Computed values

Within DFT (PBE), NiAs-type manganese monotelluride is found to have a cell parameter a of 4.087 Å, a unit cell dimension c of 6.406 Å, a ρ_calc of 6.543 g cm⁻³, an average nearest-neighbor distance of 2.852 Å, a shortest center-to-vertex distance in the Mn coordination polyhedron of 2.852 Å and a maximum first-shell Mn–neighbour separation r_max of 3.203 Å. Experiment gives it a = 4.143 Å (α, NiAs type, 293 K) and a density of 6.2 g/cm³ (hexagonal).